Simulation summary

When an In atom (bonded to 6 O; 3.96 Å from the defect) at an O vacancy holding two H (charge +2; as one H on metal and a hydroxyl; the missing O was bonded to 1 In, 1 Ga and 1 Zn; nearest metals Zn at 1.9 Å, Ga at 2.0 Å, In at 2.5 Å, Ga at 2.7 Å and Ga at 3.1 Å) in InGaZnO$_4$ (amorphous) is calculated with r2SCAN (remark: such values missed their lab check, which had only other elements; a learned potential made the glass), the quadrupole coupling C_Q of ¹¹⁵In is -99 MHz and the field-gradient asymmetry η is 0.80.